Calculations on ZrRuO₄ in P2₁2₁2, #18 with r2SCAN meta-GGA (remark: not an altermagnet) yield a transport spin polarization for the optimal current direction of 0.00 %, a maximum altermagnetic splitting ΔE_max of 0.00 eV and a mean altermagnetic spin-splitting energy ⟨ΔE⟩ of 0.000 eV.
Calculations on SrLaFeRuO₆ in P2₁, #4 with r2SCAN meta-GGA yield a transport spin polarization for the optimal current direction of 0.00 %, a maximum altermagnetic splitting ΔE_max of 0.00 eV, a mean altermagnetic spin-splitting energy ⟨ΔE⟩ of 0.000 eV and an E(lowest non-altermagnetic order) − E(lowest altermagnetic order) of -11.1 meV per magnetic atom.
Calculations on ZrV₂O₆ in Cm, #8 with r²SCAN+U (remark: not an altermagnet) yield a transport spin polarization for the optimal current direction of 0.00 %, a maximum altermagnetic splitting ΔE_max of 0.00 eV and a mean altermagnetic spin-splitting energy ⟨ΔE⟩ of 0.000 eV.
With r2SCAN meta-GGA, we obtain for TmMnB₄ in Pbam, #55 a transport spin polarization for the optimal current direction of 24 %, a maximum altermagnetic splitting ΔE_max of 0.32 eV, a mean altermagnetic spin-splitting energy ⟨ΔE⟩ of 0.048 eV and an E(lowest non-altermagnetic order) − E(lowest altermagnetic order) of 3.1 meV per magnetic atom.
Calculations on LiV₅O₇F in R3m, #160 with r²SCAN+U yield a transport spin polarization for the optimal current direction of 0.00 %, a maximum altermagnetic splitting ΔE_max of 0.00 eV and a mean altermagnetic spin-splitting energy ⟨ΔE⟩ of 0.000 eV.
With r²SCAN+U, we obtain for Cr5Nb2W2O18 in P-421m a transport spin polarization for the optimal current direction of 0.00 %, a maximum altermagnetic splitting ΔE_max of 0.00 eV, a mean altermagnetic spin-splitting energy ⟨ΔE⟩ of 0.000 eV and an E(lowest non-altermagnetic order) − E(lowest altermagnetic order) of -1.6 meV per magnetic atom.
With r²SCAN+U, we obtain for CrAsO4 in I41md a transport spin polarization for the optimal current direction of 0.00 %, a maximum altermagnetic splitting ΔE_max of 0.00 eV, a mean altermagnetic spin-splitting energy ⟨ΔE⟩ of 0.000 eV and an E(lowest non-altermagnetic order) − E(lowest altermagnetic order) of -0.9 meV per magnetic atom.
Calculations on LaMnSiO5 in C2/c with r2SCAN meta-GGA (remark: not an altermagnet) yield a transport spin polarization for the optimal current direction of 0.00 %, a maximum altermagnetic splitting ΔE_max of 0.00 eV and a mean altermagnetic spin-splitting energy ⟨ΔE⟩ of 0.000 eV.